Relaxed structures from a DFT study of the etch step (*N)2(*NH)SiH + HF(g) + NH3(g) → (*N)(*NH)SiHF + *NH + NH3(g) (HF breaking the Si-N back bond (to *N), with NH3 as the proton's relay) on β-Si3N4(0001) with 6.0 Si-H and 6.0 NH per nm²

They can include metastable forms, forms that only their symmetry keeps from distorting, and reference structures, such as a clean host or a free molecule. Many lattices were held, and may come from another functional. Learned potentials proposed many of the starting structures, and made any amorphous part.

A slab (1 F, 40 H, 61 N and 45 Si atoms), relaxed in r2SCAN+rVV10 with the first 60 atoms held:
147
Lattice="13.1581 0 0 -6.5791 11.3953 0 0 0 25" pbc="T T F"
H 10.907 0.976 6
H 6.859 1.361 6
H 1.971 1.461 6
H 4.328 4.775 6
H 0.28 5.159 6
H 8.55 5.26 6
H -2.251 8.573 6
H 6.859 8.958 6
H 1.971 9.058 6
H 4.546 1.866 6.36
H -0.657 2.727 6.36
H 9.269 3.005 6.359
H -2.033 5.664 6.36
H 5.922 6.525 6.36
H 2.689 6.803 6.359
H 4.546 9.463 6.36
H -0.657 10.323 6.36
H -3.89 10.602 6.359
N 8.772 0 7.197
Si 10.487 0.212 7.197
Si 7.731 1.379 7.197
Si 1.52 2.207 7.197
N -0.203 2.392 7.197
N 4.609 2.426 7.197
N 8.752 2.779 7.197
N 2.193 3.798 7.197
Si 3.908 4.011 7.197
Si 1.152 5.177 7.197
Si 8.099 6.006 7.197
N -1.97 6.225 7.197
N 6.376 6.191 7.197
N 2.173 6.577 7.197
N -4.386 7.597 7.197
Si -2.672 7.809 7.197
Si 7.731 8.975 7.197
Si 1.52 9.804 7.197
N -0.203 9.989 7.197
N 4.609 10.023 7.197
N -4.406 10.375 7.197
N 4.386 0 8.649
N 10.985 1.02 8.649
N 1.97 1.372 8.649
N 6.783 1.406 8.649
Si 5.059 1.591 8.649
Si -1.152 2.42 8.649
Si 9.251 3.586 8.649
N -2.193 3.799 8.649
N 4.406 4.818 8.649
N 0.203 5.205 8.649
N 8.549 5.171 8.649
Si -1.52 5.389 8.649
Si 5.427 6.218 8.649
Si 2.672 7.384 8.649
N 4.386 7.597 8.649
N -2.173 8.617 8.649
N 1.97 8.969 8.649
N 6.782 9.003 8.649
Si 5.059 9.188 8.649
Si -1.152 10.017 8.649
Si -3.908 11.183 8.649
N 8.771 0.001 10.111
Si 10.487 0.201 10.093
Si 7.74 1.389 10.095
Si 1.508 2.21 10.093
N -0.216 2.39 10.097
N 4.615 2.411 10.105
N 8.758 2.793 10.102
N 2.192 3.798 10.12
Si 3.91 3.999 10.095
Si 1.16 5.186 10.093
Si 8.089 6.009 10.096
N -1.96 6.212 10.101
N 6.36 6.189 10.103
N 2.184 6.589 10.101
N -4.385 7.597 10.112
Si -2.668 7.797 10.096
Si 7.742 8.983 10.093
Si 1.508 9.81 10.093
N -0.22 9.99 10.104
N 4.616 10.01 10.101
N -4.396 10.39 10.103
N 10.968 1.017 11.53
N 1.972 1.388 11.538
N 6.797 1.398 11.54
N 4.379 4.819 11.537
N 0.214 5.193 11.532
N 8.556 5.187 11.534
N -2.187 8.607 11.54
N 1.982 8.989 11.531
N 6.796 8.992 11.533
Si 5.08 1.589 11.57
Si -1.166 2.407 11.555
Si 9.245 3.602 11.567
Si -1.506 5.386 11.567
Si 5.418 6.203 11.567
Si 2.671 7.406 11.56
Si 5.081 9.19 11.565
Si -1.161 9.996 11.57
Si -3.915 11.197 11.569
N -2.192 3.798 11.65
N 4.391 7.599 11.674
N -2.192 11.394 11.684
N -0.161 2.383 12.946
N 6.432 6.167 12.949
N 2.139 6.544 12.944
N 4.605 10.087 12.948
Si 10.482 0.255 13.008
Si 7.716 1.362 13.011
Si 1.539 2.202 13
N 4.591 2.488 12.952
N 8.725 2.744 12.958
Si 3.891 4.051 13.01
Si 1.123 5.167 12.999
Si 8.139 5.988 13.013
N -1.983 6.263 12.96
Si -2.675 7.826 13.011
Si 7.708 8.94 13.004
Si 1.565 9.799 13.004
N -0.141 9.962 12.951
N -4.451 10.336 12.955
N 8.777 0.003 13.159
N 2.181 3.803 13.187
N -4.383 7.592 13.157
H -0.642 2.806 13.734
H 4.555 1.935 13.8
H 9.281 2.961 13.782
H -2.084 5.664 13.778
H 5.975 6.488 13.794
H 2.65 6.774 13.787
H 4.558 9.53 13.793
H -0.594 10.298 13.793
H -3.86 10.491 13.764
H 10.962 1.031 14.169
H 1.974 1.404 14.174
H 6.793 1.372 14.169
H 4.363 4.83 14.178
H 0.218 5.213 14.164
H 8.571 5.191 14.177
H -2.207 8.623 14.169
H 2.01 8.995 14.164
H 6.789 8.956 14.164
F -2.039 3.884 15.031
H 0.885 3.501 15.619
H -1.21 3.682 15.559
N 0.105 3.32 16.248
H 0.145 2.342 16.513
H 0.258 3.873 17.085

A slab (1 F, 40 H, 61 N and 45 Si atoms), relaxed in r2SCAN+rVV10 with the first 60 atoms held:
147
Lattice="13.1581 0 0 -6.5791 11.3953 0 0 0 25" pbc="T T F"
H 10.907 0.976 6
H 6.859 1.361 6
H 1.971 1.461 6
H 4.328 4.775 6
H 0.28 5.159 6
H 8.55 5.26 6
H -2.251 8.573 6
H 6.859 8.958 6
H 1.971 9.058 6
H 4.546 1.866 6.36
H -0.657 2.727 6.36
H 9.269 3.005 6.359
H -2.033 5.664 6.36
H 5.922 6.525 6.36
H 2.689 6.803 6.359
H 4.546 9.463 6.36
H -0.657 10.323 6.36
H -3.89 10.602 6.359
N 8.772 0 7.197
Si 10.487 0.212 7.197
Si 7.731 1.379 7.197
Si 1.52 2.207 7.197
N -0.203 2.392 7.197
N 4.609 2.426 7.197
N 8.752 2.779 7.197
N 2.193 3.798 7.197
Si 3.908 4.011 7.197
Si 1.152 5.177 7.197
Si 8.099 6.006 7.197
N -1.97 6.225 7.197
N 6.376 6.191 7.197
N 2.173 6.577 7.197
N -4.386 7.597 7.197
Si -2.672 7.809 7.197
Si 7.731 8.975 7.197
Si 1.52 9.804 7.197
N -0.203 9.989 7.197
N 4.609 10.023 7.197
N -4.406 10.375 7.197
N 4.386 0 8.649
N 10.985 1.02 8.649
N 1.97 1.372 8.649
N 6.783 1.406 8.649
Si 5.059 1.591 8.649
Si -1.152 2.42 8.649
Si 9.251 3.586 8.649
N -2.193 3.799 8.649
N 4.406 4.818 8.649
N 0.203 5.205 8.649
N 8.549 5.171 8.649
Si -1.52 5.389 8.649
Si 5.427 6.218 8.649
Si 2.672 7.384 8.649
N 4.386 7.597 8.649
N -2.173 8.617 8.649
N 1.97 8.969 8.649
N 6.782 9.003 8.649
Si 5.059 9.188 8.649
Si -1.152 10.017 8.649
Si -3.908 11.183 8.649
Si 10.485 0.198 10.089
Si 7.743 1.38 10.088
Si 1.507 2.193 10.137
N -0.218 2.396 10.089
N 4.625 2.416 10.099
N 8.76 2.786 10.098
Si 3.91 3.993 10.087
Si 1.167 5.176 10.086
Si 8.094 6.012 10.092
N -1.957 6.211 10.105
N 6.364 6.191 10.099
N 2.181 6.586 10.101
N -4.383 7.599 10.112
Si -2.667 7.8 10.095
Si 7.744 8.991 10.093
Si 1.502 9.806 10.093
N -0.223 9.99 10.105
N 4.615 10.007 10.103
N -4.402 10.401 10.113
N 2.192 11.388 10.106
N 2.197 3.795 10.151
N 10.953 1.019 11.523
N 6.799 1.377 11.525
Si -1.151 2.39 11.549
N 4.388 4.83 11.52
N 0.216 5.164 11.527
N 8.563 5.18 11.528
N -2.19 8.614 11.536
N 1.972 8.98 11.533
N 6.789 8.962 11.527
N 1.953 1.419 11.596
Si 5.087 1.583 11.556
Si 9.245 3.591 11.562
Si -1.512 5.374 11.564
Si 5.427 6.219 11.559
Si 2.663 7.402 11.561
Si 5.079 9.189 11.566
Si -1.172 10.009 11.57
Si -3.94 11.238 11.587
N 4.378 0.008 11.686
N 10.966 3.787 11.674
N 4.383 7.598 11.686
N -0.148 2.345 12.917
N 4.681 2.506 12.945
N 8.698 2.736 12.948
N 6.435 6.155 12.947
N 2.123 6.523 12.94
N 4.61 10.09 12.948
N -4.467 10.314 12.944
Si 10.477 0.254 12.999
Si 7.701 1.342 13.003
Si 4 4.053 12.987
Si 1.091 5.166 12.992
Si 8.143 5.981 13.001
N -1.962 6.283 12.95
Si -2.68 7.845 13.006
Si 7.703 8.926 12.998
Si 1.555 9.793 13.005
N -0.15 9.966 12.953
N 8.776 7.579 13.156
N 2.195 11.389 13.154
Si 1.519 2.058 13.289
N 2.239 3.795 13.344
H 4.405 1.902 13.714
H -0.658 2.575 13.762
H 9.226 2.952 13.785
H -2.045 5.715 13.786
H 5.997 6.539 13.775
H 2.656 6.72 13.78
H 4.579 9.542 13.799
H -0.6 10.322 13.788
H -4.052 10.623 13.815
H 2.588 1.195 13.872
H 10.942 1.038 14.163
H 6.79 1.351 14.166
H 4.409 4.853 14.157
H 0.207 5.135 14.169
H 8.584 5.178 14.163
H -2.21 8.62 14.174
H 6.783 8.93 14.159
H 2 8.985 14.163
H 2.267 3.952 14.389
F 1.048 2.206 14.972
N 2.18 4.438 16.229
H 1.62 3.589 16.293
H 1.614 5.209 16.566
H 2.967 4.342 16.861

A slab (1 F, 40 H, 61 N and 45 Si atoms), relaxed in r2SCAN+rVV10 with the first 60 atoms held:
147
Lattice="13.1581 0 0 -6.5791 11.3953 0 0 0 25" pbc="T T F"
H 10.907 0.976 6
H 6.859 1.361 6
H 1.971 1.461 6
H 4.328 4.775 6
H 0.28 5.159 6
H 8.55 5.26 6
H -2.251 8.573 6
H 6.859 8.958 6
H 1.971 9.058 6
H 4.546 1.866 6.36
H -0.657 2.727 6.36
H 9.269 3.005 6.359
H -2.033 5.664 6.36
H 5.922 6.525 6.36
H 2.689 6.803 6.359
H 4.546 9.463 6.36
H -0.657 10.323 6.36
H -3.89 10.602 6.359
N 8.772 0 7.197
Si 10.487 0.212 7.197
Si 7.731 1.379 7.197
Si 1.52 2.207 7.197
N -0.203 2.392 7.197
N 4.609 2.426 7.197
N 8.752 2.779 7.197
N 2.193 3.798 7.197
Si 3.908 4.011 7.197
Si 1.152 5.177 7.197
Si 8.099 6.006 7.197
N -1.97 6.225 7.197
N 6.376 6.191 7.197
N 2.173 6.577 7.197
N -4.386 7.597 7.197
Si -2.672 7.809 7.197
Si 7.731 8.975 7.197
Si 1.52 9.804 7.197
N -0.203 9.989 7.197
N 4.609 10.023 7.197
N -4.406 10.375 7.197
N 4.386 0 8.649
N 10.985 1.02 8.649
N 1.97 1.372 8.649
N 6.783 1.406 8.649
Si 5.059 1.591 8.649
Si -1.152 2.42 8.649
Si 9.251 3.586 8.649
N -2.193 3.799 8.649
N 4.406 4.818 8.649
N 0.203 5.205 8.649
N 8.549 5.171 8.649
Si -1.52 5.389 8.649
Si 5.427 6.218 8.649
Si 2.672 7.384 8.649
N 4.386 7.597 8.649
N -2.173 8.617 8.649
N 1.97 8.969 8.649
N 6.782 9.003 8.649
Si 5.059 9.188 8.649
Si -1.152 10.017 8.649
Si -3.908 11.183 8.649
Si 10.485 0.198 10.088
Si 7.743 1.379 10.088
Si 1.507 2.193 10.137
N -0.218 2.396 10.089
N 4.625 2.416 10.099
N 8.76 2.786 10.098
Si 3.91 3.992 10.087
Si 1.167 5.176 10.086
Si 8.093 6.012 10.092
N -1.958 6.211 10.105
N 6.364 6.191 10.099
N 2.182 6.586 10.101
N -4.383 7.599 10.111
Si -2.667 7.8 10.095
Si 7.744 8.991 10.093
Si 1.502 9.806 10.093
N -0.224 9.989 10.105
N 4.615 10.007 10.103
N -4.402 10.401 10.113
N 2.192 11.388 10.105
N 2.197 3.795 10.151
N 10.952 1.019 11.522
N 6.799 1.377 11.524
Si -1.151 2.389 11.549
N 4.388 4.83 11.519
N 0.216 5.164 11.526
N 8.563 5.18 11.527
N -2.19 8.614 11.536
N 1.972 8.98 11.533
N 6.789 8.961 11.527
N 1.953 1.419 11.596
Si 5.087 1.583 11.555
Si 9.245 3.59 11.562
Si -1.512 5.374 11.563
Si 5.427 6.219 11.559
Si 2.663 7.402 11.56
Si 5.079 9.189 11.565
Si -1.172 10.009 11.57
Si -3.94 11.238 11.587
N 4.377 0.008 11.686
N 10.967 3.787 11.674
N 4.383 7.598 11.686
N -0.148 2.343 12.917
N 4.68 2.505 12.945
N 8.698 2.736 12.947
N 6.435 6.154 12.947
N -1.962 6.283 12.95
N 2.122 6.523 12.94
N 4.61 10.09 12.948
N -4.467 10.314 12.944
Si 10.476 0.253 12.999
Si 7.701 1.342 13.003
Si 4.001 4.052 12.987
Si 1.091 5.166 12.991
Si 8.143 5.981 13.001
Si -2.681 7.845 13.006
Si 7.703 8.926 12.997
Si 1.554 9.793 13.004
N -0.15 9.966 12.952
N 8.775 7.578 13.155
N 2.194 11.389 13.153
Si 1.519 2.058 13.289
N 2.239 3.796 13.342
H 4.407 1.902 13.715
H -0.658 2.574 13.762
H 9.225 2.953 13.785
H -2.045 5.716 13.785
H 5.998 6.54 13.775
H 2.658 6.718 13.779
H 4.58 9.542 13.799
H -0.6 10.321 13.788
H -4.051 10.621 13.814
H 2.585 1.194 13.874
H 10.942 1.038 14.162
H 6.79 1.351 14.166
H 4.409 4.851 14.157
H 0.206 5.135 14.166
H 8.584 5.177 14.162
H -2.211 8.62 14.174
H 6.783 8.929 14.158
H 2 8.985 14.163
H 2.266 3.953 14.387
F 1.049 2.213 14.973
N 2.15 4.467 16.225
H 1.59 3.619 16.285
H 1.573 5.241 16.535
H 2.918 4.381 16.882

A slab (1 F, 40 H, 61 N and 45 Si atoms), relaxed in r2SCAN+rVV10 with the first 60 atoms held:
147
Lattice="13.1581 0 0 -6.5791 11.3953 0 0 0 25" pbc="T T F"
H 10.907 0.976 6
H 6.859 1.361 6
H 1.971 1.461 6
H 4.328 4.775 6
H 0.28 5.159 6
H 8.55 5.26 6
H -2.251 8.573 6
H 6.859 8.958 6
H 1.971 9.058 6
H 4.546 1.866 6.36
H -0.657 2.727 6.36
H 9.269 3.005 6.359
H -2.033 5.664 6.36
H 5.922 6.525 6.36
H 2.689 6.803 6.359
H 4.546 9.463 6.36
H -0.657 10.323 6.36
H -3.89 10.602 6.359
N 8.772 0 7.197
Si 10.487 0.212 7.197
Si 7.731 1.379 7.197
Si 1.52 2.207 7.197
N -0.203 2.392 7.197
N 4.609 2.426 7.197
N 8.752 2.779 7.197
N 2.193 3.798 7.197
Si 3.908 4.011 7.197
Si 1.152 5.177 7.197
Si 8.099 6.006 7.197
N -1.97 6.225 7.197
N 6.376 6.191 7.197
N 2.173 6.577 7.197
N -4.386 7.597 7.197
Si -2.672 7.809 7.197
Si 7.731 8.975 7.197
Si 1.52 9.804 7.197
N -0.203 9.989 7.197
N 4.609 10.023 7.197
N -4.406 10.375 7.197
N 4.386 0 8.649
N 10.985 1.02 8.649
N 1.97 1.372 8.649
N 6.783 1.406 8.649
Si 5.059 1.591 8.649
Si -1.152 2.42 8.649
Si 9.251 3.586 8.649
N -2.193 3.799 8.649
N 4.406 4.818 8.649
N 0.203 5.205 8.649
N 8.549 5.171 8.649
Si -1.52 5.389 8.649
Si 5.427 6.218 8.649
Si 2.672 7.384 8.649
N 4.386 7.597 8.649
N -2.173 8.617 8.649
N 1.97 8.969 8.649
N 6.782 9.003 8.649
Si 5.059 9.188 8.649
Si -1.152 10.017 8.649
Si -3.908 11.183 8.649
N 8.777 0.017 10.108
Si 10.495 0.21 10.096
Si 7.739 1.396 10.094
Si 1.482 2.178 10.139
N -0.232 2.415 10.099
N 4.601 2.406 10.1
N 8.756 2.8 10.103
Si 3.905 3.997 10.11
Si 1.162 5.174 10.11
Si 8.087 6.008 10.092
N -1.957 6.217 10.1
N 6.363 6.202 10.097
N 2.19 6.58 10.098
N 8.773 7.589 10.12
Si -2.667 7.799 10.091
Si 7.74 8.969 10.089
Si 1.518 9.826 10.081
N -0.208 9.996 10.092
N 4.621 10.018 10.1
N -4.348 10.327 10.067
N 2.19 3.766 10.178
N 10.98 1.035 11.535
N 6.789 1.42 11.533
Si -1.191 2.463 11.549
N 4.409 4.819 11.549
N 8.541 5.193 11.535
Si 2.662 7.43 11.546
N -2.172 8.611 11.529
N 1.987 9.013 11.511
N 6.806 9.033 11.545
Si -3.857 11.111 11.522
N 1.809 1.187 11.552
Si 5.073 1.594 11.562
Si 9.229 3.617 11.563
N 0.229 5.216 11.554
Si -1.487 5.406 11.566
Si 5.423 6.22 11.558
Si 5.075 9.197 11.567
Si -1.133 9.992 11.557
N 10.942 3.835 11.655
N 4.39 7.605 11.656
N -2.167 11.389 11.651
N -0.146 2.538 12.896
N 4.528 2.454 12.934
N 6.445 6.228 12.935
N 2.088 6.65 12.944
N -0.131 9.963 12.944
N 4.518 10.064 12.931
N -4.316 10.263 12.939
Si 10.464 0.262 13.002
Si 7.695 1.373 13.009
N 8.704 2.758 12.953
Si 8.14 6.002 13.007
N -1.967 6.286 12.956
Si -2.663 7.843 13.003
Si 7.731 8.939 13.01
Si 1.579 9.808 12.996
N 8.76 0.026 13.145
Si 1.025 1.326 13.076
Si 3.996 4.078 13.058
Si 1.122 5.239 13.055
N -4.363 7.589 13.167
N 2.322 4.081 13.439
F 0.146 0.127 13.705
H 4.297 1.849 13.713
H 2.697 6.785 13.744
H -3.615 10.296 13.671
H -0.592 2.781 13.785
H 9.251 2.963 13.781
H -2.017 5.722 13.795
H 5.981 6.531 13.781
H 4.554 9.541 13.796
H -0.58 10.316 13.781
H 2.031 3.286 13.988
H 10.926 1.043 14.167
H 6.772 1.392 14.165
H 1.976 1.535 14.192
H 4.699 4.774 14.159
H 0.16 5.247 14.176
H 8.558 5.188 14.169
H -2.19 8.636 14.162
H 2.021 9.027 14.168
H 6.817 8.971 14.169
H -0.519 1.623 15.922
N -0.571 2.637 15.904
H 0.291 2.989 16.308
H -1.32 2.903 16.534

A slab (1 F, 40 H, 61 N and 45 Si atoms), relaxed in r2SCAN+rVV10 with the first 60 atoms held:
147
Lattice="13.1581 0 0 -6.5791 11.3953 0 0 0 25" pbc="T T F"
H 10.907 0.976 6
H 6.859 1.361 6
H 1.971 1.461 6
H 4.328 4.775 6
H 0.28 5.159 6
H 8.55 5.26 6
H -2.251 8.573 6
H 6.859 8.958 6
H 1.971 9.058 6
H 4.546 1.866 6.36
H -0.657 2.727 6.36
H 9.269 3.005 6.359
H -2.033 5.664 6.36
H 5.922 6.525 6.36
H 2.689 6.803 6.359
H 4.546 9.463 6.36
H -0.657 10.323 6.36
H -3.89 10.602 6.359
N 8.772 0 7.197
Si 10.487 0.212 7.197
Si 7.731 1.379 7.197
Si 1.52 2.207 7.197
N -0.203 2.392 7.197
N 4.609 2.426 7.197
N 8.752 2.779 7.197
N 2.193 3.798 7.197
Si 3.908 4.011 7.197
Si 1.152 5.177 7.197
Si 8.099 6.006 7.197
N -1.97 6.225 7.197
N 6.376 6.191 7.197
N 2.173 6.577 7.197
N -4.386 7.597 7.197
Si -2.672 7.809 7.197
Si 7.731 8.975 7.197
Si 1.52 9.804 7.197
N -0.203 9.989 7.197
N 4.609 10.023 7.197
N -4.406 10.375 7.197
N 4.386 0 8.649
N 10.985 1.02 8.649
N 1.97 1.372 8.649
N 6.783 1.406 8.649
Si 5.059 1.591 8.649
Si -1.152 2.42 8.649
Si 9.251 3.586 8.649
N -2.193 3.799 8.649
N 4.406 4.818 8.649
N 0.203 5.205 8.649
N 8.549 5.171 8.649
Si -1.52 5.389 8.649
Si 5.427 6.218 8.649
Si 2.672 7.384 8.649
N 4.386 7.597 8.649
N -2.173 8.617 8.649
N 1.97 8.969 8.649
N 6.782 9.003 8.649
Si 5.059 9.188 8.649
Si -1.152 10.017 8.649
Si -3.908 11.183 8.649
N 8.772 0.001 10.113
Si 10.489 0.2 10.093
Si 7.74 1.389 10.095
Si 1.507 2.211 10.092
N -0.217 2.389 10.095
N 4.615 2.411 10.105
N 8.76 2.791 10.102
N 2.192 3.798 10.117
Si 3.909 3.999 10.094
Si 1.159 5.186 10.095
Si 8.089 6.009 10.095
N -1.96 6.213 10.101
N 6.36 6.192 10.102
N 2.182 6.59 10.103
N -4.385 7.597 10.112
Si -2.668 7.797 10.096
Si 7.741 8.983 10.093
Si 1.508 9.81 10.093
N -0.22 9.991 10.104
N 4.617 10.009 10.102
N -4.397 10.39 10.104
N 10.976 1.013 11.532
N 1.967 1.387 11.538
N 6.797 1.396 11.54
N 4.381 4.821 11.534
N 0.214 5.194 11.535
N 8.556 5.187 11.533
N -2.188 8.609 11.54
N 1.981 8.99 11.532
N 6.794 8.988 11.533
Si 5.082 1.59 11.569
Si -1.165 2.408 11.554
Si 9.246 3.602 11.568
N -2.19 3.798 11.649
Si -1.506 5.388 11.567
Si 5.418 6.205 11.566
Si 2.666 7.405 11.564
Si 5.08 9.188 11.565
Si -1.162 9.997 11.57
Si -3.917 11.198 11.571
N 4.386 -0.001 11.685
N 4.387 7.6 11.679
N -0.159 2.399 12.949
N 6.432 6.168 12.948
Si 10.479 0.253 13.006
Si 7.717 1.365 13.011
Si 1.546 2.212 12.997
N 4.597 2.49 12.95
N 8.728 2.744 12.958
Si 3.896 4.053 13.006
Si 1.122 5.165 13.006
Si 8.138 5.989 13.013
N -1.986 6.263 12.96
N 2.127 6.549 12.952
Si -2.677 7.828 13.012
Si 7.706 8.939 13.005
Si 1.561 9.8 13.004
N -0.144 9.963 12.953
N 4.606 10.085 12.951
N -4.462 10.341 12.957
N 8.776 0.004 13.16
N 2.189 3.807 13.173
N -4.384 7.593 13.158
H -0.597 2.956 13.676
H 4.57 1.939 13.799
H 9.281 2.973 13.781
H -2.101 5.663 13.774
H 5.974 6.486 13.794
H 2.637 6.782 13.795
H 4.512 9.511 13.781
H -0.597 10.298 13.794
H -3.908 10.533 13.783
H 10.955 1.028 14.172
H 1.978 1.409 14.17
H 6.796 1.375 14.17
H 4.37 4.835 14.17
H 0.212 5.178 14.173
H 8.566 5.19 14.175
H -2.208 8.625 14.169
H 2.01 8.999 14.166
H 6.786 8.956 14.166
F 10.882 3.869 14.984
H -1.577 3.348 15.487
H -0.379 1.659 15.58
N -0.469 2.524 16.107
H 0.425 3.004 16.052
H -0.635 2.287 17.078

A slab (1 F, 40 H, 61 N and 45 Si atoms), relaxed in r2SCAN+rVV10 with the first 60 atoms held:
147
Lattice="13.1581 0 0 -6.5791 11.3953 0 0 0 25" pbc="T T F"
H 10.907 0.976 6
H 6.859 1.361 6
H 1.971 1.461 6
H 4.328 4.775 6
H 0.28 5.159 6
H 8.55 5.26 6
H -2.251 8.573 6
H 6.859 8.958 6
H 1.971 9.058 6
H 4.546 1.866 6.36
H -0.657 2.727 6.36
H 9.269 3.005 6.359
H -2.033 5.664 6.36
H 5.922 6.525 6.36
H 2.689 6.803 6.359
H 4.546 9.463 6.36
H -0.657 10.323 6.36
H -3.89 10.602 6.359
N 8.772 0 7.197
Si 10.487 0.212 7.197
Si 7.731 1.379 7.197
Si 1.52 2.207 7.197
N -0.203 2.392 7.197
N 4.609 2.426 7.197
N 8.752 2.779 7.197
N 2.193 3.798 7.197
Si 3.908 4.011 7.197
Si 1.152 5.177 7.197
Si 8.099 6.006 7.197
N -1.97 6.225 7.197
N 6.376 6.191 7.197
N 2.173 6.577 7.197
N -4.386 7.597 7.197
Si -2.672 7.809 7.197
Si 7.731 8.975 7.197
Si 1.52 9.804 7.197
N -0.203 9.989 7.197
N 4.609 10.023 7.197
N -4.406 10.375 7.197
N 4.386 0 8.649
N 10.985 1.02 8.649
N 1.97 1.372 8.649
N 6.783 1.406 8.649
Si 5.059 1.591 8.649
Si -1.152 2.42 8.649
Si 9.251 3.586 8.649
N -2.193 3.799 8.649
N 4.406 4.818 8.649
N 0.203 5.205 8.649
N 8.549 5.171 8.649
Si -1.52 5.389 8.649
Si 5.427 6.218 8.649
Si 2.672 7.384 8.649
N 4.386 7.597 8.649
N -2.173 8.617 8.649
N 1.97 8.969 8.649
N 6.782 9.003 8.649
Si 5.059 9.188 8.649
Si -1.152 10.017 8.649
Si -3.908 11.183 8.649
N 8.771 0 10.11
Si 10.488 0.202 10.091
Si 7.739 1.386 10.094
Si 1.508 2.212 10.092
N -0.218 2.39 10.103
N 4.616 2.413 10.104
N 8.759 2.79 10.102
N 2.193 3.798 10.108
Si 3.909 4 10.093
Si 1.16 5.183 10.094
Si 8.089 6.009 10.094
N -1.964 6.211 10.104
N 6.361 6.194 10.103
N 2.183 6.589 10.103
N -4.387 7.597 10.112
Si -2.67 7.796 10.093
Si 7.741 8.983 10.092
Si 1.509 9.809 10.093
N -0.22 9.989 10.104
N 4.617 10.011 10.102
N -4.398 10.389 10.103
N 10.965 1.019 11.529
N 1.986 1.392 11.53
N 6.79 1.386 11.533
N 4.384 4.824 11.53
N 0.214 5.184 11.532
N 8.563 5.186 11.532
N -2.198 8.616 11.534
N 1.982 8.987 11.532
N 6.793 8.99 11.532
Si 5.075 1.591 11.569
Si -1.155 2.402 11.574
Si 9.246 3.598 11.567
Si -1.501 5.383 11.567
Si 5.418 6.206 11.567
Si 2.664 7.399 11.567
Si 5.077 9.192 11.567
Si -1.164 9.999 11.567
Si -3.919 11.201 11.568
N -2.191 3.794 11.675
N 4.386 7.603 11.686
N -2.196 11.393 11.689
N 4.607 2.497 12.949
N 6.438 6.166 12.948
N 2.119 6.543 12.95
Si 10.461 0.26 12.997
Si 7.7 1.351 13.006
Si 1.559 2.207 13
N -0.144 2.351 12.956
N 8.706 2.737 12.952
Si 3.895 4.056 13.003
Si 1.117 5.15 13.011
Si 8.143 5.988 13.007
N -1.97 6.281 12.954
Si -2.675 7.838 13.006
Si 7.705 8.933 13
Si 1.552 9.79 13.003
N -0.152 9.95 12.954
N 4.613 10.096 12.96
N -4.473 10.346 12.961
N 2.194 3.804 13.148
N -4.38 7.593 13.155
N 2.184 11.389 13.153
H 4.577 1.95 13.801
H -0.575 2.682 13.821
H 9.241 2.948 13.787
H -1.978 5.733 13.806
H 5.974 6.449 13.802
H 2.611 6.788 13.8
H 4.44 9.497 13.759
H -0.606 10.274 13.799
H -3.876 10.502 13.765
H 10.916 1.055 14.153
H 2.027 1.407 14.155
H 6.783 1.362 14.167
H 4.367 4.841 14.165
H 0.208 5.167 14.172
H 8.581 5.19 14.17
H -2.212 8.632 14.167
H 6.786 8.945 14.162
H 2.008 8.993 14.165
H 0.003 0.075 14.703
N -0.117 0.302 15.689
H -0.55 1.756 15.78
F -0.828 2.721 15.755
H 5.767 11.058 16.06
H 0.763 0.103 16.153
